When a sheet of BiSb5Se2Te7 in Cm (2 layers) is calculated with LDA, the electron effective mass is 0.10 m_0.
When the (010) ordered PtGe0.5Si0.5 surface in P2_1/m, no. 11 (film thickness 5.5 Å) is calculated with GGA-PBEsol (remark: doubtful), the DOS(EF) is 0.444 states/eV per atom.